First-principles data

crystal; case; functional; remark; E_TS relative to the gas-phase reactant [eV]
SiHF3* dissociation to SiHF2* and F* on NiSi(010) with mixed Ni/Si termination (indexed with b < a < c); -; RPBE//rev-vdW-DF2; the saddle has no imaginary mode on a rigid slab; 0.53
the reaction HCHO* → CH2* + O* on Ru(0001) precovered with 1.9 (EtCp) per nm²; 1.59 nm² cell; optB88-vdW//rev-vdW-DF2; "the same calculation in rev-vdW-DF2 missed its lab check on clean surfaces' barriers; any barrier to entering the layer is left out"; -0.44
reaction AlH2(Me-amd)* → AlH(Me-amd)* + H* on Al/Ir-terminated IrAl(110); Me-amd: N,N'-dimethylacetamidinate; optB88-vdW//rev-vdW-DF2; the same calculation in rev-vdW-DF2 missed its lab check; -3.57
bond cleavage in TiBr4* giving TiBr3* + Br* on Si-terminated C54-TiSi2(111) after preadsorption of 10.3 Cl atoms nm⁻²; A = 1.36 nm²; RPBE//rev-vdW-DF2; "the layer has a lower arrangement that the search missed; the saddle has no imaginary mode on a rigid slab; the surface itself rearranges; counts from the reactant's rearranged layer; the top may be too high, as its layer is in a higher form than the reactant's; may include a further rebuilding of the surface"; 2.07
bond scission in SiCl3N(C(CH3)(NCH(CH3)2))(CH(CH3)2)* giving iPr-amd* + SiCl3* on CoSi(100) with mixed Co/Si termination; iPr-amd: N,N'-diisopropylacetamidinate; rev-vdW-DF2; "this method missed its lab check; only an estimate, as no saddle converged; further bonds break past the saddle"; -0.20
breakdown of Al(CH3)I2 already adsorbed on molybdenum (321) into AlI2* and CH3*; -; RPBE//rev-vdW-DF2; "only an estimate, as no saddle converged; a reactant or product has no intact minimum"; -1.54
the reaction C2H4* → CH2CH* + H* on Rh(111) precovered with 4.0 CH per nm²; 1.01 nm² cell; RPBE//rev-vdW-DF2; any barrier to entering the layer is left out; 0.22
reaction IrCp(CO)2* → Ir(cyclo[CCHCHCHCH])(CO)2* + H* on Ir(211); -; RPBE//rev-vdW-DF2; it probably has a faster way to split; -2.01
the reaction SiI3OC(CH3)(CHC(CH3)(O))* → SiI2OC(CH3)(CHC(CH3)(O))* + I* on Si-terminated PtSi(011) (axes b < a < c); -; optB88-vdW//rev-vdW-DF2; "the same calculation in rev-vdW-DF2 missed its lab check; the barrier may be too low, as DFT didn't follow the whole path"; -2.83
SiBr2Cl2* → SiBr2Cl* + Cl* on the Si-terminated TaSi2(10-12) surface; -; RPBE//rev-vdW-DF2; -; 1.20
reaction Ni(CH2CHCH2)(Cp)* → Ni(CH2CHCH)(Cp)* + H* on Ni(111); -; RPBE//rev-vdW-DF2; the barrier may be too low, as DFT didn't follow the whole path; 0.95
decomposition step of surface-bound cyclic CH2CH2CH2CHCH to cyclic CH2CH2CHCHCH plus adsorbed H on Al/Ni-terminated NiAl(110); -; RPBE//rev-vdW-DF2; -; 1.71